Computed values

compound  space group  theory  remark  E_form [eV per atom]  experiment
LaCuAg3Si2  Amm2  vdW-DF2  doubtful: it includes the strain energy of another functional's geometry  -0.10  -
YAgSi (yttrium silver silicide)  P-62m  PBEsol  -  -0.68  -
AsCsNa2Se4  I-42m  HSE06  -  -0.85  -
Pt4CuAl3 intermetallic  P2/m  HSE06  -  -0.99  -
PdTe (palladium monotelluride)  Fm-3m  r²SCAN-L  -  -0.26  PdTe (P63/mmc): formation enthalpy = -0.2 eV/atom (298 K)
CaScAu2Ge2 (calcium scandium gold germanide)  P-3m1  PBEsol  -  -0.74  -
BiOS  I4/mmm  rSCAN  doubtful: it includes the strain energy of another functional's geometry  -0.93  -
V6RhPd intermetallic  Pm-3  HSE06  -  -0.31  -